{"formula": "Li8PbCd4Sn3Te16", "sg": "Pm", "case": "interstitial Ag", "xc": "r²SCAN+rVV10", "change of the cell's net moment with one Ag atom added [μB]": 0.00}
{"formula": "MgHfSe3", "sg": "Fddd", "case": "interstitial Ag", "xc": "r²SCAN+rVV10", "change of the cell's net moment with one Ag atom added [μB]": 0.00}
{"formula": "Mg2SnSe4", "sg": "Cmmm", "case": "interstitial Ag", "xc": "r²SCAN+rVV10", "change of the cell's net moment with one Ag atom added [μB]": 0.00}